Calculated properties

[r²SCAN + spin-orbit coupling] monoclinic SbAsO4 in C2/c, #15: valence-band spin splitting = 0.00 meV, spin-splitting parameter α of the valence band = 0.00 eV Å, CB spin splitting = 0.00 meV, CB spin-splitting coefficient α = 0.00 eV Å
[r²SCAN + spin-orbit coupling] tetragonal ordered In0.5Ga0.25Al0.25S in I-4, #82: valence-band spin splitting = 0.00 meV, CB spin splitting = 150 meV
[r²SCAN + spin-orbit coupling] GeNb2O6 in C2/c: valence-band spin splitting = 0.00 meV, spin-splitting parameter α of the valence band = 0.00 eV Å, CB spin splitting = 0.00 meV, CB spin-splitting coefficient α = 0.00 eV Å
[r²SCAN + spin-orbit coupling] orthorhombic strontium tin oxide in C222_1, #20: valence-band spin splitting = 1 meV, CB spin splitting = 0.00 meV
[r²SCAN + spin-orbit coupling] monoclinic RbC6HO4Cl2·2H2O in P2_1/c, #14: valence-band spin splitting = 0.00 meV, spin-splitting parameter α of the valence band = 0.00 eV Å, CB spin splitting = 0.00 meV, CB spin-splitting coefficient α = 0.00 eV Å
[r²SCAN + spin-orbit coupling] rhombohedral YBiMg2O6 in R3, #146: valence-band spin splitting = 14 meV, CB spin splitting = 0.00 meV
[r²SCAN + spin-orbit coupling] Na3Mg2PaTe6 in C2/m: valence-band spin splitting = 0.00 meV, spin-splitting parameter α of the valence band = 0.00 eV Å, CB spin splitting = 0.00 meV, CB spin-splitting coefficient α = 0.00 eV Å
[r²SCAN + spin-orbit coupling] orthorhombic dialuminum triselenide in Imm2, #44: valence-band spin splitting = 0.00 meV, CB spin splitting = 0.00 meV
[r²SCAN + spin-orbit coupling] tetragonal Cs2InBr5 in I4mm, #107: valence-band spin splitting = 74 meV, CB spin splitting = 0.00 meV
[r²SCAN + spin-orbit coupling] monoclinic C13H11BrN2O3S in P2_1, #4: valence-band spin splitting = 0.00 meV, CB spin splitting = 0.00 meV
[r²SCAN + spin-orbit coupling] monoclinic cesium uranyl tetrachloride in C2/m, #12: valence-band spin splitting = 0.00 meV, spin-splitting parameter α of the valence band = 0.00 eV Å, CB spin splitting = 0.00 meV, CB spin-splitting coefficient α = 0.00 eV Å
[r²SCAN + spin-orbit coupling] triclinic Bi3Te2Cl10 in P-1, #2: valence-band spin splitting = 0.00 meV, spin-splitting parameter α of the valence band = 0.00 eV Å, CB spin splitting = 0.00 meV, CB spin-splitting coefficient α = 0.00 eV Å
[r²SCAN + spin-orbit coupling] AcCuOS in P4/nmm: valence-band spin splitting = 0.00 meV, spin-splitting parameter α of the valence band = 0.00 eV Å, CB spin splitting = 0.00 meV, CB spin-splitting coefficient α = 0.00 eV Å
[r²SCAN + spin-orbit coupling] tetragonal KBr2F11 in I4/mcm, #140: valence-band spin splitting = 0.00 meV, spin-splitting parameter α of the valence band = 0.00 eV Å, CB spin splitting = 0.00 meV, CB spin-splitting coefficient α = 0.00 eV Å
[r²SCAN + spin-orbit coupling] trigonal KCaYCl6 in P-31c, #163: valence-band spin splitting = 0.00 meV, spin-splitting parameter α of the valence band = 0.00 eV Å, CB spin splitting = 0.00 meV, CB spin-splitting coefficient α = 0.00 eV Å
[r²SCAN + spin-orbit coupling] monoclinic cadmium metavanadate in C2/m, #12: valence-band spin splitting = 0.00 meV, spin-splitting parameter α of the valence band = 0.00 eV Å, CB spin splitting = 0.00 meV, CB spin-splitting coefficient α = 0.00 eV Å
[r²SCAN + spin-orbit coupling] Cu2ZnSiSe4 in Pmn21: valence-band spin splitting = 0.00 meV, spin-splitting parameter α of the valence band = 0.06 eV Å, CB spin splitting = 0.00 meV, CB spin-splitting coefficient α = 0.07 eV Å
[r²SCAN + spin-orbit coupling] monoclinic SrTcO4F in C2/m, #12: valence-band spin splitting = 0.00 meV, spin-splitting parameter α of the valence band = 0.00 eV Å, CB spin splitting = 0.00 meV, CB spin-splitting coefficient α = 0.00 eV Å
[r²SCAN + spin-orbit coupling] triclinic FeMo2Se4 in P-1, #2: valence-band spin splitting = 0.00 meV, spin-splitting parameter α of the valence band = 0.00 eV Å, CB spin splitting = 0.00 meV, CB spin-splitting coefficient α = 0.00 eV Å
[r²SCAN + spin-orbit coupling] tetragonal Rb4ZrS4 in P4_2/nmc, #137: valence-band spin splitting = 0.00 meV, spin-splitting parameter α of the valence band = 0.00 eV Å, CB spin splitting = 0.00 meV, CB spin-splitting coefficient α = 0.00 eV Å
[r²SCAN + spin-orbit coupling] tetragonal Fr2SeI4 in I4/mmm, #139: valence-band spin splitting = 0.00 meV, spin-splitting parameter α of the valence band = 0.00 eV Å, CB spin splitting = 0.00 meV, CB spin-splitting coefficient α = 0.00 eV Å
[r²SCAN + spin-orbit coupling] triclinic C24H21F2NO3 in P1, #1: valence-band spin splitting = 0.00 meV, CB spin splitting = 0.00 meV
[r²SCAN + spin-orbit coupling] tetragonal Cs5HBr4 in I4/mmm, #139: valence-band spin splitting = 0.00 meV, spin-splitting parameter α of the valence band = 0.00 eV Å, CB spin splitting = 0.00 meV, CB spin-splitting coefficient α = 0.00 eV Å
[r²SCAN + spin-orbit coupling] monoclinic diyttrium tritelluride in C2/c, #15: valence-band spin splitting = 0.00 meV, spin-splitting parameter α of the valence band = 0.00 eV Å, CB spin splitting = 0.00 meV, CB spin-splitting coefficient α = 0.00 eV Å